First-principles data

Sc₅Ag₄In (space group P4/mmm, #123) was studied in HSE, where its density of states within about 0.2 eV of the Fermi energy equals 0.493 states/eV per atom.